compound, space group, measured, theory, modulus of rigidity [GPa], Young's modulus of elasticity [GPa]
titanium vanadium carbide TiV3C4, I4/mmm, -, r²SCAN, 219, 530
GeSeS, P21/c, -, r²SCAN, 7, 18
cubic Hf3N4, -, -, r2SCAN+rVV10, 130, 329
Sc-Ir-Ga compound Sc6Ir7Ga16, Fm-3m, -, r²SCAN, 48, 130
SnSiO4, I-4, -, r²SCAN, 13, 33
lithium copper germanide LiCuGe, P-6m2, -, r²SCAN, 38, 97
rhodium niobium oxide RhNbO4, C2/m, -, r²SCAN, 65, 175
D022 TiAl3, -, "shear modulus = 93 GPa (tI8, polycrystal, average of single-crystal constants), Young's modulus = 215 GPa", r²SCAN, 97, 228
barium cadmium sulfide Ba2CdS3, Pnma, -, r2SCAN+rVV10, 26, 66
Y-Pd-Zn compound YPdZn, P-62m, -, r²SCAN, 26, 72
Cd3O2S, Cc, -, r²SCAN, 16, 45
tin telluride Sn2Te3, R-3m, -, r2SCAN+rVV10, 8, 23
Tm-Cu-Ag compound TmCu4Ag, F-43m, -, r²SCAN, 47, 125
alpha-ZrF4, -, -, r²SCAN, 58, 148
Tb-Fe-Al compound TbFe2Al10, Cmcm, -, r²SCAN, 76, 184
Sr4Al6O12Se, I-43m, -, r²SCAN, 35, 92